Computed values

r2SCAN+rVV10 gives HgRb2Br4 (space group P21/m) a net moment of 0.00 μB per atom.

r2SCANh predicts that TaSr2O3N (space group P42/m) has a net moment of 0.00 μB per atom.

r2SCAN gives Pt2Yb2Br (space group R-3m) a net moment of 0.06 μB per atom.

r2SCAN+rVV10 predicts that GeTe2 (space group Ibam) has a net moment of 0.00 μB per atom.

r2SCAN gives Sn4Ti6Gd (space group R-3m) a net moment of 0.05 μB per atom.

r2SCAN+rVV10 gives CrNaI3 (space group Pnma) a net moment of 0.80 μB per atom.

r2SCAN predicts that OsSc2Si2 (space group C2/m) has a net moment of 0.00 μB per atom.

PBE predicts that TaCsTe3 (space group Pna21) has a net moment of 0.00 μB per atom.

r2SCAN+U gives K2U3O10 (space group I4/mmm) a net moment of 0.00 μB per atom.

r2SCAN+rVV10 gives CdTlCl3 (space group P4/mmm) a net moment of 0.00 μB per atom.

HSEsol gives ZnKP (space group P63/mmc) a net moment of 0.00 μB per atom.

r2SCAN+rVV10 gives K2ScTe2F (space group P63/mmc) a net moment of 0.00 μB per atom.

r2SCAN gives GdTl3O4 (space group R-3m) a net moment of 0.00 μB per atom.

r2SCAN+rVV10 gives SiH2Cl2 (space group Pbcn) a net moment of 0.00 μB per atom.

PBE predicts that SrRu2Ge2 (space group I4/mmm) has a net moment of 0.00 μB per atom.

HSE06 predicts that MgGeAs2 (space group I-42d) has a net moment of 0.00 μB per atom.